Calculated properties

At the r2SCAN meta-GGA level, Al at the Rh(111)/3C-SiC(111) coincidence interface with Si-terminated SiC (optimal segregation site, A = 0.75 nm² per solute, coincidence lattice of 4:3 surface meshes, azimuthal rotation 30°, SiC strained by 0.7% and 0.7%) (remark: an idealized interface, with no sites tried inside the SiC) shows a shortest Al-Rh distance from the solute of 2.62 Å, a Bader charge of the Al solute of 2.11 e and a Voronoi volume of the Al solute of 13.6 Å³. According to RPBE//rev-vdW-DF2, Ta(NH$_3$)Br$_2$* dissociation to Ta(NH$_3$)Br* + Br* over ε-TaN(10$\bar{1}$1) with N termination (remark: this method puts whole depositions too far uphill) has a reaction energy (each species adsorbed separately) of -0.49 eV. According to ωB97M-V//ωB97X-D3(BJ), the gas-phase dissociative ionization e⁻ + SbClBr2 → SbClBr⁺ + Br + 2 e⁻ (remark: not checked against measurements) has a thermochemical threshold energy at 0 K of 10.90 eV. According to r2SCAN meta-GGA, a Zn atom (bonded to 4 O; 3.21 Å from the defect) at an O vacancy holding one H (charge +1; as H on metal; the missing O was bonded to 2 In and 1 Ga; nearest metals Ga at 1.8 Å, In at 2.2 Å, In at 2.4 Å, Ga at 3.4 Å and Zn at 3.5 Å) in In-Ga-Zn oxide (amorphous, 3:1:2 metal atomic ratio) (remark: not checked against measurements; a learned potential made the glass; without the cell's charged background, about 0.2 eV higher per unit of positive charge; with the core hole its sign may differ) has an initial-state Zn 1s binding-energy shift (relative to its element's mean in the defect-free film) of 0.37 eV and an initial-state Zn 1s binding-energy shift (relative to the same atom without the defect) of 0.11 eV. At the r2SCAN meta-GGA level, an O atom (bonded to 2 Ga and 1 Zn; to 3 Ga and 1 Zn without the defect; 3.18 Å from the defect) at an O vacancy (charge +2; the missing O was bonded to 1 In and 2 Ga; nearest metals Ga at 2.2 Å, In at 2.5 Å, Ga at 2.7 Å, Ga at 3.2 Å and In at 3.7 Å) in InGaZnO$_4$ quenched into the amorphous state at 3 K ps⁻¹ (remark: such values missed their lab check; a learned potential made the glass; includes a lasting rearrangement of the glass) shows a quadrupole coupling C_Q of ¹⁷O of -4.76 MHz and a field-gradient asymmetry η of 0.54. According to PBE0-D3(BJ)//ωB97X-D3(BJ), the gas-phase ion-pair formation e⁻ + WF5(OiPr) → WF5⁻ + OiPr⁺ (rearranged) + e⁻ (remark: not checked against measurements) has a thermochemical threshold energy at 0 K of 7.35 eV. At the DFT (PBEsol) level, polar orthorhombic (Pca21) ZrO$_2$ with Mg on 3.12% of the cation sites and compensating vacancies on 1.56% of the O sites ((111) film, biaxial strain ε = +1%, one quasi-random cation arrangement in a Zr$_{31}$MgO$_{63}$ cell) (remark: not checked against measurements) shows a theoretical band gap (counting any defect levels) of 3.58 eV. At the r2SCAN meta-GGA level, Cu replacing Ti (CuTi) in anatase TiO$_2$ (space group I4$_1$/amd, #141) (most stable configuration of each charge state) (remark: not checked against measurements) shows a relaxation volume (charge -2, Fermi level at the valence band top) of 2.2 Å³ and a relaxation volume (charge -2, Fermi level at the conduction band bottom) of 3.3 Å³. According to DFT-LDA, perovskite SrZrO3 ((110) film at -2% biaxial strain, space group Pnma, pseudocubic axes a ≤ b, single domain at 0 K and fixed strain) (remark: not checked against measurements) has a lowest principal static permittivity of 26.1, a middle principal static permittivity of 28.1 and a highest principal static permittivity of 31.9. According to r²SCAN ΔSCF on r²SCAN+rVV10 geometries, a Ga atom (bonded to 3 C, and to 2 Ni of the surface) of intact adsorbed GaMe3 on bare Pnma-NiSi(010) (shortest cell edge along b) (at a coverage of 0.89/nm²) (remark: its lab check passed, but had no case like this; the thin slab distorts; the surface is metastable, as it has a lower form; its calibration, in a metal, may not carry over; at best metastable, as a reacted form is lower) has a core-level Ga 2p3/2 binding energy (from the Fermi level, calibrated to one measured line) of 1116.18 eV. At the rev-vdW-DF2 level, adsorbed CO$_2$ on W(110) shows a zero-point energy change on adsorption of -0.02 eV, a net Bader charge on the adsorbate of -1.46 e, a work function change on adsorption (one adsorbate per 1.14 nm²) of 0.24 eV and a highest harmonic wavenumber of the adsorbate of 1194 cm-1. According to rev-vdW-DF2, the reaction RuCl2(CO)3* + B* → RuCl(CO)3* + BCl* on Ru(0001) has a Ru-Cl distance in the transition state (breaking bond) of 2.56 Å, a Cl-B distance in the transition state (forming bond) of 2.28 Å, a magnitude of the transition state's imaginary frequency (rigid slab) of 88 cm-1, a net Bader charge on the adsorbate in the transition state of -1.13 e and a zero-point correction to the forward barrier of -0.01 eV. According to r²SCAN+rVV10, wurtzite AlN:Be (6.25% of cation sites) with compensating N vacancies (2.08% of N sites) (fully relaxed, single Al$_{45}$Be$_3$N$_{47}$ SQS, single domain) (remark: not checked against measurements) has an elastic constant C11 of 381 GPa, an elastic constant C12 of 134 GPa, an elastic constant C13 of 105 GPa, an elastic constant C33 of 356 GPa and an elastic constant C44 of 115 GPa. At the PBE0-D3(BJ)/SMD//B3LYP-D4 level, the aqueous reaction HF + H11N7Si4 (SMILES N[Si]12N[SiH]3N[SiH](N[SiH](N3)N1)N2) → H12FN7Si4 (SMILES N[SiH]1N[SiH]2N[SiH](N1)N[Si](N)(F)N2) (1 M undissociated species in pure water, implicit solvent only) (remark: checked against only a few measurements; the continuum hydrates HF too weakly) shows a Gibbs energy of reaction at 25 °C of -129.2 kJ/mol. At the scalar-relativistic r²SCAN level, an isolated pair of neutral N and Tl atoms (lowest electronic state found) shows a highest occupied orbital energy (0.5 Å apart) of -6.83 eV, a highest occupied orbital energy (0.6 Å apart) of -6.36 eV, a highest occupied orbital energy (0.7 Å apart) of -6.21 eV, a highest occupied orbital energy (0.8 Å apart) of -6.12 eV, a highest occupied orbital energy (0.9 Å apart) of -6.11 eV and a highest occupied orbital energy (1 Å apart) of -6.18 eV. According to r²SCAN-D4//ωB97X-D3(BJ), the gas-phase dissociation Zr(NMe2)(OH)3 → Zr(NMe2)(OH)2 + OH (remark: not checked against measurements) has a bond dissociation energy at 0 K of 5.18 eV. At the LAK on r²SCAN+rVV10 geometries level, N-substituted 2H-MoSe$_2$ (P63/mmc, 2.08% of Se replaced, N_N = 6.7×10²⁰ cm⁻³) (layered bulk, neutral dopants in a periodic supercell, undoped r2SCAN+rVV10 lattice parameters, without SOC) (remark: not checked against measurements; its carriers are neither clearly free nor bound) shows an energy of the conduction valley at 0.25 of the way from K to H relative to the band edge (undoped host) of 0.172 eV, a change on doping in the energy of the conduction valley at 0.25 of the way from K to H relative to the band edge of -0.103 eV and a depth of the valence valley at K below the valence band edge (undoped host) of 0.313 eV. At the r2SCAN meta-GGA level, V_O near the a-HfO$_2$/a-InGa$_3$Zn$_2$O$_8$ interface (z = 3.0 Å into a-HfO$_2$ (z = 0 at interface 2), bonding neighbors: 3 Hf, E$_F$ = 0 at the a-InGa$_3$Zn$_2$O$_8$ VBM, O$_2$ molecules as chemical potential reference) (remark: one site in one model; not checked against measurements) shows a formation energy (charge +1) of 3.62 eV. At the PBE0-D3(BJ)//ωB97X-D3(BJ) level, gaseous Te2 (name: ditellurium) (remark: this method's mean absolute error is over its lab check's limit) shows an adiabatic electron affinity of 2.12 eV. At the ωB97M-V//ωB97X-D3(BJ) level, the gas-phase dissociation CH2SiH3⁻ → SiH3CH⁻ + H (parent molecule: silylmethyl radical) (remark: not checked against measurements) shows a dissociation energy at 0 K of 4.27 eV. At the HSE06-D3(BJ)//r²SCAN+rVV10 level, the reaction Ru(chd)(CO)3 → Ru(chd)(CO)2* + CO (Ru(chd)(CO)3 = tricarbonyl(1,3-cyclohexadiene)ruthenium) on non-crystalline Ta$_2$O$_5$ with 4.7 surface OH groups per square nanometer (simulation cell cross-section 1.27 nm²) (remark: not checked against measurements; one patch of a glass that a learned potential made; the slab has a lower form) shows a reaction energy (from the separated reactants to the adsorbed products) of 0.02 eV, a reaction energy (from the separated reactants to the separated products) of 0.20 eV and a desorption energy of the gaseous product of 0.17 eV. According to ωB97M-V//ωB97X-D3(BJ), dissociative electron attachment to gas-phase MoCl$_2$(CO)$_3$ yielding Cl⁻ and MoCl(CO)$_3$ (remark: not checked against measurements; a ground state's spin is unsure) has a thermochemical threshold energy at 0 K of -0.51 eV. According to RPBE//PBE0-D3(BJ), the gas-phase reaction SiI3N(C(CH3)(NCH(CH3)2))(CH(CH3)2) → CH3CH(CH3)NC(CH3)NC(CH3)CH3 + SiHI3 (remark: not checked against measurements) has a reaction enthalpy at 298 K of 73.7 kJ/mol. According to r2SCAN meta-GGA, As on N's site next to B on Ga's site in wurtzite GaN (space group P63mc) (charge 0, atom: B with 3 N at 1.63 to 1.65 Å and 1 As at 2.02 Å, part of the defect) has a Bader charge of B (ground state) of 1.86 e. According to B2GP-PLYP-D3(BJ)//ωB97X-D3(BJ), the formation of the WOS⁺/S⁻ ion pair in electron collisions with free WOS$_2$ molecules (remark: not checked against measurements; spin-contaminated) has a thermochemical threshold energy at 0 K of 11.25 eV. According to transition-state theory on r²SCAN+rVV10 (no better than guessing on published processes), the initial uptake of (ethylcyclopentadienyl)(pyrrolyl)ruthenium with no inhibitor on bare Ru(0001) versus hydroxylated monoclinic ZrO$_2$($\bar{1}$11), with 4.5 bridging OH per nm² (at 10 Pa precursor) (remark: this method missed its lab check on sticking probabilities; first steps on ideal surfaces, not a film's selectivity; this approach missed its lab check on selectivity; uptake on Ru(0001) may be too high; uptake on ZrO2 is rough) has a log10 of the uptake rate on Ru(0001) over that on ZrO2 (350 °C) of 4.1. At the optB88-vdW//rev-vdW-DF2 level, the reaction SiCl2I2* → SiClI2* + Cl* on Ni-terminated δ-Ni2Si(100) (axes b < a < c) (remark: not checked against measurements; a bond is so stretched that an adsorbate may be little more than its pieces) shows a reaction energy (each species adsorbed separately) of -1.47 eV. According to PBEsol + transition-state theory with r²SCAN vibrations, Rh vacancy in Rh2Si (space group Pnma) (remark: the same calculation in r2SCAN missed its lab check on diffusion in compounds) has a log10 of the defect's own diffusion coefficient in cm²/s at 300 °C (along c) of -15.9. According to harmonic transition-state theory on rev-vdW-DF2, *SiHF → *SiH + *F on C54-TiSi$_2$(111) (Si-terminated) (remark: this method missed its lab check on barriers; the surface itself rearranges) has a log10 of the forward rate constant in s⁻¹ (200 °C) of 4.2, a log10 of the forward rate constant in s⁻¹ (300 °C) of 5.6, a log10 of the forward rate constant in s⁻¹ (400 °C) of 6.6 and a log10 of the backward rate constant in s⁻¹ (300 °C, per site at unit coverages) of 8.2. At the PBE0-D3(BJ)//ωB97X-D3(BJ) level, dissociative electron attachment to gas-phase PtOF yielding O⁻ and PtF (remark: not checked against measurements; a ground state's spin is unsure) shows a thermochemical threshold energy at 0 K of 3.02 eV. At the PBE0-D3(BJ)//ωB97X-D3(BJ) level, the product complex of the gas-phase silylation Rh(C2H4)2Cp + SiH4 → Rh(C2H4)2(SiH3) + CpH (spin-zero state) (remark: not checked against measurements) shows an enthalpy at 298 K relative to the separated reactants of -4.3 kJ/mol. At the HSE06 on r²SCAN+rVV10 geometries level, a slab model of the orthorhombic Pca21 Hf$_{0.5}$Zr$_{0.5}$O$_2$ (001) surface (free-standing, 6 cation layers) (polar axis c, Hf and Zr in alternate planes, with 2 × (F⁻ added on the positive face and O replaced by F on the negative face) per 26 Å² cell, faces named by its polarization as cut) (remark: not checked against measurements) shows an energy of the crystal that it was cut from relative to the bulk monoclinic (P21/c) phase of 67.1 meV per cation.